r²SCAN gives Sr2TiGeO6 [Fm-3m] a density ρ of 5.69 g/cm³, a decomposition energy ΔEd (compound minus competing phases) of 9 meV atom⁻¹ and an energy of cohesion of 5.90 eV atom⁻¹.